Ge grown at 900 °C and doped with Ga to 10^19.4 cm⁻³ / VASP (PBEsol with hybrid band edges) / log10 hole carrier concentration (cm-3) 19.40 / log10 of the solubility limit in cm⁻³ 20.67 / thermodynamic supersaturation -0.760 eV
GaAs doped to 10^19.35 cm⁻³ with zinc and grown at 800 °C with the anion chemical potential a fraction 0.55 of the way from the anion-poor to the anion-rich limit / VASP (PBEsol with hybrid band edges) / log10 hole carrier concentration (cm-3) 19.35 / base-10 logarithm of the compensating charge per cubic centimeter 16.2 / thermodynamic supersaturation -0.272 eV
ZnTe, doped with 10^19.25 cm⁻³ As, grown at 700 °C with anion share 0.5 / our DFT code (r²SCAN) / log10 hole carrier concentration (cm-3) 19.25 / acceptor level EA 0.0447 eV / thermodynamic supersaturation -0.222 eV
WS2 doped to 10^20.4 cm⁻³ with niobium and grown at 700 °C with the anion chemical potential a fraction 0.7 of the way from the anion-poor to the anion-rich limit / VASP (PBEsol) / log10 hole carrier concentration (cm-3) 20.40 / thermodynamic supersaturation -0.117 eV